When gaseous SnCl2(OMe)⁻ (singlet, anion of: dichloro(methoxo)tin) is calculated with ωB97X-D3(BJ), the center-to-ligand Sn-Cl separation is 2.482 Å, the Sn-O internuclear distance is 2.016 Å, the angle between two Sn–Cl bonds is 95 deg and the θ(Cl–Sn–O) is 96 deg.

When gaseous SbCl2(SH) (name: dichloro(sulfanyl)antimony) is calculated with binary-encounter-Bethe (BEB) theory on Hartree-Fock orbitals with an ωB97M-V threshold (remark: not checked against measurements), the maximum of the total ionization cross section σ$_{ion}$(E) for electron collisions is 14.0 Å² and the electron ionization (EI) cross-section peak energy is 64 eV.

When the reaction Si2H6(g) + H* → SiH3* + SiH4(g) (exchange with a surface group; the molecule's Si atom gives one of its own H atoms to the leaving group, and takes the surface's) at a surface Si atom on H-covered Si(001)-2×1, with one P atom just under the site (A = 2.36 nm² per surface cell) is calculated with transition-state theory on r2SCAN+rVV10 (remark: not checked against measurements), the log10 of the rate constant in s⁻¹ from the adsorbed state at 800 °C is 4.0.

We ran PBEsol on the band of the symmetric N-H stretch of weakly hydrogen-bonded NH2 bonded to Si (one mode per cell) at the reacting site after the step N-H* + MoO2Cl2 → N-MoO2Cl* + HCl on NH$_2$/H-terminated Si(100)-(2×1) (one of each per dimer, all NH$_2$ on the same side of the dimer row) (in-plane cell area of 1.2 nm²) (remark: the product may have lower forms) and found that its harm. freq. is 3379 cm^-1.

When the CH$_3$CH$_2$C adsorbate on a Si/Ti-terminated (131) slab of C54-type TiSi$_2$ (bulk axes a < b < c) is calculated with r2SCAN+rVV10//rev-vdW-DF2 (remark: the same calculation in rev-vdW-DF2 missed its lab check), the formation energy relative to CH$_4$(g) and H$_2$(g) is 1.95 eV.

When a Ga atom (neighbours O at 1.80, 1.81 and 1.86 Å; H at 1.67 Å; nearest metal Zn at 3.05 Å; 1.67 Å from the defect) at an O vacancy holding two H (charge +2; as one H on metal and a hydroxyl; the missing O was bonded to 2 In, 1 Ga and 1 Zn; nearest metals Ga at 1.9 Å, Zn at 2.1 Å, In at 2.3 Å, In at 2.5 Å and Zn at 3.3 Å) in melt-quenched amorphous InGaZnO$_4$ (quench rate 3 K/ps) is calculated with HSE06 ΔSCF on r2SCAN geometries (remark: not checked against measurements; a learned potential made the glass; without the cell's charged background, about 0.2 eV higher per unit of positive charge), the Ga 2p chemical shift in binding energy, referenced to the average of all Ga sites in the defect-free film is 0.50 eV.

We ran LDA on wurtzite AlN in which Zn replaces 6.25% of the cations and 2.08% of the N sites are left vacant for charge compensation (fully relaxed, single Al$_{45}$Zn$_3$N$_{47}$ SQS) (remark: the same calculation in r2SCAN+rVV10 missed its lab check) and found that its square of the thickness-mode electromechanical coupling factor k$_t$ is 8.8 %.

We ran scalar-relativistic r2SCAN on an isolated Ni⁰–Ni⁰ atom pair (spin-polarized (unrestricted), lowest state found) and found that its mean-square total spin ⟨S²⟩ at a distance of 0.25 Å is 6.01, its mean-square total spin ⟨S²⟩ at a distance of 0.3 Å is 1.01, its mean-square total spin ⟨S²⟩ at a distance of 0.35 Å is 0.31, its mean-square total spin ⟨S²⟩ at a distance of 0.4 Å is 2.01, its mean-square total spin ⟨S²⟩ at a distance of 0.45 Å is 0.00 and its mean-square total spin ⟨S²⟩ at a distance of 0.5 Å is 2.01.